Computed values

Q: What does r2SCAN+rVV10 give for a surface Ru atom (bonded to O and 9 Ru, and to Cl of the adsorbate; 1.1 Å below the adsorbate-free surface's top heavy atom; one of 2 alike) beside intact adsorbed NbCl5 on O-precovered Ru(0001) (0.25 ML, hcp sites, 2×2) (adsorbed at a surface density of 0.99 × 10¹⁴ per cm²)?
A: The d_Ru-O is 2.02 Å, the minimum bond distance r_min(Ru–Ru) is 2.58 Å, the length of the longest ruthenium–ruthenium bond is 2.86 Å and the r(Ru_surf–Cl_ads) is 2.47 Å.

Q: What does ωB97X-D3(BJ) give for the gas-phase protolysis RuO(NH2)F3 + NH3 → RuO(NH2)2F2 + HF?
A: The entropy change from separated reactants to the transition state on the singlet potential energy surface at 298 K and 1 bar is -166.7 J/(mol K) and the zero-point vibrational energy contribution to the enthalpy of activation from separated reactants along the singlet path is 0.7 kJ/mol.